Simulation summary

a-Ga-Zn-O (cation ratio Ga:Zn = 2:1), Ga atom (bonded to 4 O; 3.81 Å from the defect) at interstitial H (charge +1; as a hydroxyl; nearest metals Ga at 2.3 Å, Ga at 2.4 Å, Ga at 2.6 Å, Zn at 2.6 Å and Zn at 3.0 Å) / DFT (r2SCAN) (remark: such values missed their lab check; a learned potential made the glass) / nuclear quadrupole coupling constant C_Q of ⁷¹Ga 19.3 MHz / EFG tensor asymmetry 0.39
a-In-Ga-O (cation ratio In:Ga = 3:1), Ga atom (bonded to 5 O; 3.73 Å from the defect) at an O vacancy holding two H (charge 0; as two H on metals; the missing O was bonded to 3 In and 1 Ga; nearest metals Ga at 2.1 Å, In at 2.2 Å, In at 2.2 Å, In at 2.3 Å and In at 3.6 Å) / DFT (r2SCAN) (remark: such values missed their lab check; a learned potential made the glass) / nuclear quadrupole coupling constant C_Q of ⁷¹Ga -13.3 MHz / EFG tensor asymmetry 0.89
amorphous multicomponent oxide with In, Ga and Zn cations in a mole ratio of 1:2:1, Ga atom (neighbours O at 1.79, 1.80, 1.88 and 1.90 Å; nearest metal Ga at 3.12 Å; 2.42 Å from the defect) at interstitial H (charge +1; as a hydroxyl; nearest metals Ga at 2.4 Å, Ga at 2.5 Å, Zn at 2.9 Å, In at 3.1 Å and Ga at 3.2 Å) / HSE06 on r²SCAN geometries (remark: such values missed their lab check; a learned potential made the glass) / nuclear quadrupole coupling constant C_Q of ⁷¹Ga 15.2 MHz / EFG tensor asymmetry 0.86
a-Ga-Zn-O (cation ratio Ga:Zn = 5:1), Ga atom (bonded to 3 O and 1 H; to 4 O without the defect; 1.65 Å from the defect) at an O vacancy holding one H (charge +1; as H on metal; the missing O was bonded to 3 Ga and 1 Zn; nearest metals Ga at 1.7 Å, Ga at 2.1 Å, Ga at 2.3 Å, Zn at 2.8 Å and Ga at 3.5 Å) / DFT (r2SCAN) (remark: such values missed their lab check; a learned potential made the glass; the sign means little, as η is near 1) / nuclear quadrupole coupling constant C_Q of ⁷¹Ga 36.8 MHz / EFG tensor asymmetry 0.92
amorphous InGaZnO4 generated with a cooling rate of 270 K/ps, Ga atom (bonded to 4 O; to 5 O without the defect; 2.96 Å from the defect) at an O vacancy with one H 3.6 Å away (charge -1; as H on metal; the missing O was bonded to 2 In and 1 Ga; the metals nearest to the vacant site are Zn at 1.5 Å, In at 1.9 Å, Zn at 2.1 Å, Zn at 2.6 Å and Ga at 3.0 Å) / LAK on r²SCAN geometries (remark: such values missed their lab check; a learned potential made the glass; metals trap two of the electrons, and in HSE06 such forms are almost never as stable as charge +1; includes a lasting rearrangement of the glass) / nuclear quadrupole coupling constant C_Q of ⁷¹Ga 13.8 MHz
amorphous Ga2O3, Ga atom (bonded to 4 O at 1.84 to 1.87 Å), defect-free, melt-quenched sample 7 / LAK on r²SCAN geometries (remark: such values missed their lab check; a learned potential made the glass) / nuclear quadrupole coupling constant C_Q of ⁷¹Ga -11.1 MHz
amorphous multicomponent oxide with In, Ga and Zn cations in a mole ratio of 2:3:1, Ga atom (bonded to 4 O; 2.83 Å from the defect) at an O vacancy (charge +2; the missing O was bonded to 2 In and 1 Ga; nearest metals In at 1.7 Å, Ga at 2.1 Å, In at 2.5 Å, Ga at 2.8 Å and Zn at 3.0 Å) / DFT (r2SCAN) (remark: such values missed their lab check; a learned potential made the glass; includes a lasting rearrangement of the glass) / nuclear quadrupole coupling constant C_Q of ⁷¹Ga 6.0 MHz / EFG tensor asymmetry 0.51
amorphous multicomponent oxide with In, Ga and Zn cations in a mole ratio of 1:4:1, Ga atom (bonded to 4 O; 3.24 Å from the defect) at interstitial H (charge +1; as a hydroxyl; nearest metals Ga at 2.4 Å, Ga at 2.4 Å, Ga at 2.7 Å, In at 3.1 Å and Ga at 3.1 Å) / DFT (r2SCAN) (remark: such values missed their lab check; a learned potential made the glass) / nuclear quadrupole coupling constant C_Q of ⁷¹Ga -10.8 MHz / EFG tensor asymmetry 0.55